rigid-ion Morse (force field) predicts that CaZnZr₂O₆ (P4/mmm, tetragonal) (remark: without LO-TO splitting) has a highest phonon wavenumber at q = 0 (without LO–TO splitting) of 926 1/cm.